DFT results

| Formula | System | Functional | Remark | Result |
|---|---|---|---|---|
| a-Al2O3 with OH coverage of 7.2 nm⁻² | C atom (bonded to 3 H and N; one of 2 alike) of intact adsorbed SiMe3(NMe2), surface concentration Γ = 0.90 nm⁻² | HSE06 ΔSCF on r²SCAN+rVV10 geometries | not checked against measurements; one small patch, and a learned potential made the glass; the surface is metastable, as it has a lower form | C 1s binding energy shift vs. C bound to 3 H and N in gas-phase DMATMS 0.08 eV |
| bare Ru(0001) | C atom (bonded to H and 2 C, and to Ru of the surface; one of 2 alike) of intact adsorbed thiophene, coverage 0.99 per nm² | RPBE ΔSCF on r²SCAN+rVV10 geometries | not checked against measurements; at best metastable, as a reacted form is lower | core-level C 1s binding-energy shift (relative to C bonded to H and 2 C in gaseous thiophene, after adding the adsorbate-free surface's work function) -1.07 eV |
| SiO2/4H-SiC structure (polar faces) after nitridation | C atom (bonded to 1 C at 1.67 Å and 3 Si at 1.89 to 1.92 Å; 0.0 Å from the defect's centre; at the interface at the Si face (0001) of 4H-SiC) at a C dangling bond (backed by three Si, a C adatom over a second-layer C) (charge +1; at the interface at the Si face (0001) of 4H-SiC) in a stack | r²SCAN ΔSCF on HSE06 geometries | atoms' shifts narrowly missed their lab check; one small model of the interface | C 1s core-level shift relative to the mean binding energy inside defect-free 4H-SiC 2.12 eV |
| a-SiO2 with OH coverage of 4.1 nm⁻² | C atom (in a molecule with no bond to the surface; bonded to 3 H and C; 0.7 Å below the adsorbate-free surface's top heavy atom; one of 2 alike) of intact adsorbed (3-aminopropyl)triethoxysilane, surface concentration Γ = 0.69 nm⁻² | PBEsol ΔSCF on r²SCAN+rVV10 geometries | not checked against measurements; one small patch, and a learned potential made the glass; the surface is metastable, as it has a lower form | core-level C 1s binding-energy shift (relative to C bonded to 3 H and C in gaseous APTES) -0.10 eV |
| adsorbate-free CoSi2(111) cut to expose an intact Si-Co-Si sandwich layer | C atom (in C2H5; bonded to 3 H and C) of reacted GaEt3 (split into C4H10Ga (on Co and Si) and C2H5 (on Si)), surface concentration Γ = 0.91 nm⁻² | PBEsol ΔSCF on r²SCAN+rVV10 geometries | not checked against measurements; other products may be lower | binding-energy shift of the C 1s photoemission line, vacuum-referenced by adding the adsorbate-free surface's work function, relative to C attached to 3 H and one C in gas-phase GaEt3 -1.19 eV |
| O(2×1)/Mo(110) with threefold-hollow adsorption at θ_O = 0.5 | C atom (bonded to H, N and 2 C; one of 2 alike) of intact adsorbed SiH3(NiPr2), surface concentration Γ = 0.89 nm⁻² | r²SCAN ΔSCF on r²SCAN+rVV10 geometries | not checked against measurements; at best metastable, as a reacted form is lower; the hole is probably overscreened in this small cell | core-level C 1s binding-energy shift (relative to C bonded to H, N and 2 C in gaseous SiH3(NiPr2), after adding the adsorbate-free surface's work function) -0.20 eV; final-state (screening) part of the C 1s shift (relative to C bonded to H, N and 2 C in gaseous SiH3(NiPr2), after adding the adsorbate-free surface's work function) -1.23 eV |
| bare β-Si3N4(0001) | C atom (bonded to 3 H and Al, and to Si of the surface) of intact adsorbed AlMe2Cl, coverage 0.67 per nm² | r²SCAN ΔSCF on r²SCAN+rVV10 geometries | not checked against measurements; the surface is metastable, as it has a lower form; at best metastable, as a reacted form is lower | ΔEB(C 1s) relative to gaseous Me2AlCl (reference C bound to 3 H and Al) 1.25 eV; initial-state part of the C 1s shift (relative to C bonded to 3 H and Al in gaseous AlMe2Cl) 2.69 eV; final-state (screening) part of the C 1s shift (relative to C bonded to 3 H and Al in gaseous AlMe2Cl) -1.44 eV |
| hydroxyl-terminated wurtzite ZnO(0001) with bridging OH at a surface density of 5.6 nm⁻² | C atom (bonded to 2 O and C, and to O of the surface) of intact adsorbed acetic acid, surface concentration Γ = 0.92 nm⁻² | r²SCAN ΔSCF on r²SCAN+rVV10 geometries | not checked against measurements; the slab has an unscreened polarization field; at best metastable, as a reacted form is lower; a bond of the surface opens | C 1s CLS vs. the C site with 2 O and one C as bonded neighbors in gas-phase AcOH -3.28 eV; initial-state contribution to the C 1s core-level shift relative to C bonded to 2 O and C in gas-phase AcOH -1.17 eV; ΔBE_final-state(C 1s) vs. C bonded to 2 O and C in AcOH(g) -2.11 eV |